crystal; case; theory; remark; IR band intensity per simulation cell (electric field along the surface normal) [km/mol]
H/Si(100)-(2×1) at 1 ML coverage (one H on each dimerized Si); band of the symmetric C-H stretch of CH2 bonded to C and N (one mode per cell) at the reacting site after the step Si-H* + Hf(NEtMe)4 → Si-Hf(NEtMe)3* + HNEtMe, 1.2 nm² cell; DFT-PBEsol; "not checked against measurements; the product may have lower forms"; 2.4